## Cd1 I4 Pb1 (P3m1, No. 156)
DFT (LDA) results
E_f: -0.9 eV atom⁻¹

## Mn1 Na1 O2 (P-1, No. 2), under 4.5 GPa
DFT-PBE results
length of lattice vector a: 2.844 Å
b: 3.171 Å
c: 5.496 Å
D_calc: 4.281 g/cc
average nearest-neighbour interatomic distance: 2.020 Å
expt.: Mn1 Na1 O2 (β, Pmmn) at ambient pressure: density 4.2 g/cm³